Computed values

Task: estimate the r2SCAN+SOC result for orthorhombic Ag$_2$BaSn$_2$ (Fmmm).
Answer: density of states within about 0.4 eV of the Fermi level 0.373 states/eV per atom

Q: What does r2SCAN+D3(BJ) give for monoclinic In$_3$Mg$_2$Pd$_2$Sr (Cm)?
A: The density of states within about 0.4 eV of the Fermi level is 0.411 states/eV per atom and the energy of mixing from SrMg5Pd2 and SrIn5Pd2 in the Immm structure is -72.91 meV/atom.